Simulation summary

We ran MACE-MPA-0 (machine-learned potential) on tetragonal HfNbAg (I4mm) and found that its lowest optical phonon frequency at Γ (imaginary shown as negative) is 80.29 cm⁻¹.
When orthorhombic ZrNb2C2 (Immm) is calculated with HSE06, the lowest optical phonon frequency at Γ (imaginary shown as negative) is 174.3 cm⁻¹.
When monoclinic Ba3MoSe6 (C2/m) is calculated with PET-MAD-S 1.6 (machine-learned potential) (remark: doubtful: it relaxed to a cell whose proportions differ from the given one's by over 8%), the lowest optical phonon frequency at Γ (imaginary shown as negative) is -125.5 cm⁻¹.
When trigonal YTaN2O (P3_221) is calculated with MACE-MPA-0 (machine-learned potential), the lowest optical phonon frequency at Γ (imaginary shown as negative) is -177.5 cm⁻¹.